Calculated properties

formula  space group  system  method  result
Zr4BeB7  Cmm2  -  DFT (r2SCAN)  r2SCAN resistivity of a square wire of width 8 nm at 300 K, including any spin-orbit correction 23.5 μΩ cm; electron Drude lifetime τD at T = 300 K from r2SCAN, with spin–orbit correction if any 28.7 fs; r2SCAN Ziman electron-phonon resistivity at 77 K, SOC-corrected where applicable 0.37 μΩ cm; plasma energy ħω_p calculated with r2SCAN, including any SOC shift 4.91 eV; phonon-limited (1/ρ)(dρ/dT) at T = 300 K 0.504 % per K; resistivity anisotropy ρ_max/ρ_min (r2SCAN, with any spin-orbit correction) 1.20
Ag3AuSb4Te4  Pc  temperature: 600, bands: hse06, carriers: holes, doping: 19  r2SCAN's bands fitted to HSE06's (with spin-orbit coupling)  electronic band gap used (HSE06 hybrid functional, spin-orbit effects included) 0.49 eV
LiSi2BN4  Pmn2_1  -  DFT (r2SCAN)  mass density 3.24 g/cm3; decomposition energy ΔEd (compound minus competing phases) 132 meV per atom; atomization energy per atom 5.74 eV/atom
Ta3NbC4  Pm-3m  -  DFT (r2SCAN)  formation enthalpy -0.68 eV/atom
Tl2Ni3IrTe6  P-3m1  -  r2SCAN+rVV10  bulk elastic modulus 48 GPa
Y8Ir13Cu3  R-3m  gap: HSE06, wavelength: 193, period: 100, width: 30, height: 150  Meep, on r2SCAN  WGP extinction ratio at 193 nm 20.6 dB; TM transmittance of the wire-grid polarizer at 193 nm 29 %
Sc5SbTe5  C2/m  -  the Boltzmann equation for a metal (r2SCAN, scaled by Ziman's formula, with PBEsol's spin-orbit correction)  r2SCAN Ziman electron-phonon resistivity at 77 K, SOC-corrected where applicable 5.47 μΩ cm
VCo  Pmma  no spin  DFT (r2SCAN)  volume per atom 11.5 Å³/atom
Nb2BC  Cmcm  -  DFT (r2SCAN)  volume per atom 11.5 Å³/atom
ZnAlSiN3  P2_1  -  hybrid DFT (HSE06)  volume per atom 10.3 Å³/atom
MgBe3NOF9  P3c1  -  hybrid DFT (HSE06)  calculated band gap Eg 4.91 eV
MoB2  R-3m  spin-orbit: if heavy  DFT (r2SCAN)  r2SCAN logarithmically averaged phonon energy ħω_log, with the spin-orbit coupling correction if any 25.4 meV; clean-limit London penetration depth (r2SCAN, with any spin-orbit correction) 45 nm; ξ0 (clean limit, r2SCAN + any SOC correction) 82 nm; relative spread of the superconducting gap over the Fermi surface (r2SCAN, with any SOC correction) 74 %; product λ⟨ω²⟩ of EPC constant and mean square phonon frequency in r2SCAN, with any SOC correction 980 meV²
SrCu2O2  I4_1/amd  temperature: 300  Boltzmann equation in PET-MAD, on a structure that the potential relaxed and DFT didn't  mean phonon thermal conductivity κph at 300 K from the Peierls-Boltzmann equation with a learned interatomic potential 2.30 W/m·K; κph at 300 K along the most thermally conductive direction, from the BTE using a machine learning potential (MLP) 2.45 W/m·K; phonon thermal conductivity κph in the direction where it is lowest, from the Boltzmann equation with an ML potential at 300 K 2.23 W/m·K; κL anisotropy (max/min) at 300 K from the phonon BTE with an ML potential 1.10; average isotopically pure lattice thermal conductivity at 300 K (BTE, machine-learning potential) 2.31 W/m·K; MLIP-BTE average phonon linewidth normalized by frequency at 300 K 6.34 %
Li3AgTa2Nb2O12  Pn-3  -  hybrid DFT (HSE06)  calculated minimum direct band gap 3.66 eV; calculated electronic band gap Eg with SOC included 3.56 eV; mass density 6.65 g/cm3; decomposition energy ΔEd (compound minus competing phases) 37 meV per atom
CaN4  I4/mmm  -  DFT (r2SCAN)  modulus of rigidity 26 GPa; modulus of elasticity in tension 69 GPa
Ag2ZnSiTe4  I-4  temperature: 600, bands: hse06, carriers: holes, doping: 19  r2SCAN's bands fitted to HSE06's (with spin-orbit coupling)  electronic band gap used (HSE06 hybrid functional, spin-orbit effects included) 1.37 eV